First-principles data

NbNi2S3 (P21/m)
functional: r2SCAN+rVV10
volume: 17 Å³/atom

Au3Ga2Bi (Pmmn)
functional: r²SCAN
volume: 21 Å³/atom

Sc6Rh5Au (Cmmm)
functional: r²SCAN
volume: 17 Å³/atom

Sc6Rh5Sn (Immm)
functional: r²SCAN
volume: 18 Å³/atom